Calculated properties

Within r2SCAN meta-GGA, cation-codoped polar orthorhombic ZrO₂ containing Sc (12.5% of cation sites) and Mo (6.25% of cation sites) (no applied stress, one quasirandom Zr₂₆Sc₄Mo₂O₆₄ supercell, single-domain homogeneous reversal, Pbcm-mediated, O crossing from one side of the cation planes to the other) (remark: the same calculation in r2SCAN+rVV10 missed its lab check; real films switch at far lower fields) is found to have an E_c (intrinsic, max. path slope, forward) of 15.6 MV/cm and a backward intrinsic coercive field (maximum-slope estimate from the switching path) of 15.7 MV/cm. A complex of a vacancy on the oxygen sublattice and a nitrogen-for-oxygen substitution in cubic Y₂O₃ (charge 0, spin 1/2, about C1 symmetry, nucleus: Y with 5 O at 2.22 to 2.30 Å, with the most spin) was studied in r2SCAN on HSE06 geometries, where its integrated spin magnetization in the atom's Voronoi volume equals 0.233 electrons. Within transition-state theory on PBEsol with r2SCAN+rVV10's prefactor, a single H adatom on Mo(211) (remark: the same calculation in r2SCAN+rVV10 missed its lab check on barriers) is found to have a jump rate per path along the easiest diffusion direction at 25 °C of 1.3e+08 s⁻¹, a jump rate per path along the easiest diffusion direction at 100 °C of 1.3e+09 s⁻¹, a jump rate per path along the easiest diffusion direction at 250 °C of 1.9e+10 s⁻¹ and a jump rate per path along the easiest diffusion direction at 400 °C of 8.4e+10 s⁻¹. Within r2SCAN ΔSCF on r2SCAN+rVV10 geometries, a Cl atom (bonded to Al, and to Hf of the surface; one of 2 alike) of intact adsorbed AlCl3 on am-HfO₂ with a surface F concentration of 6.7 at./nm² (adsorption density 0.84 nm⁻²) (remark: not checked against measurements; one small patch, and a learned potential made the glass; the surface is metastable, as it has a lower form) is found to have a Cl 2p3/2 core-electron binding energy shift (ΔCEBE) relative to Cl bound to Al in an isolated AlCl₃ molecule of -0.52 eV, an initial-state contribution to the Cl 2p3/2 core-level shift relative to Cl bonded to Al in gas-phase AlCl₃ of 0.69 eV and a Cl 2p3/2 core-level shift minus its initial-state part, relative to Cl bonded to Al in gas-phase AlCl₃ of -1.21 eV.